We ran r2SCAN meta-GGA on an In atom (neighbours O at 2.05, 2.07, 2.18, 2.19 and 2.32 Å; nearest metal Ga at 3.22 Å; 7.83 Å from the defect) at an O vacancy (charge +1; the missing O was bonded to 1 Ga and 2 Zn; nearest metals Ga at 1.8 Å, Zn at 1.9 Å, Zn at 2.2 Å, Zn at 3.2 Å and Zn at 3.5 Å) in amorphous InGaZnO4 of low density (5.53 g/cm³) (remark: a learned potential made the glass; this form is never the stable one in HSE06) and found that its local s spin magnetization inside the PAW sphere is 0.006 electrons, its on-site p spin magnetisation within the PAW radius is 0.002 electrons and its atomic d spin population ρd within the PAW radius is 0.000 electrons.
We ran r²SCAN+rVV10 on the band of the O-H stretch of OH bonded to Hf (the highest in wavenumber of 3 such; one mode per cell) at the reacting site before the step Hf-O-H* + ZrCl4 → Hf-O-ZrCl3* + HCl (earlier: HfCl4 binds at O-H and loses Cl as HCl, then H2O replaces the grafted group's Cl with OH, releasing HCl (three times)) on alpha-cristobalite SiO2 (101) surface carrying 4.9 × 10¹⁴ single silanols/cm² (computational cell 1.6 nm² in area) (remark: such values missed their lab check in r2SCAN+rVV10) and found that its harmonic frequency ω is 3928 1/cm, its anharmonic frequency (Morse estimate) is 3743 1/cm and its harmonic wavenumber ν̃ of the deuterated analogue (D instead of H) is 2864 1/cm.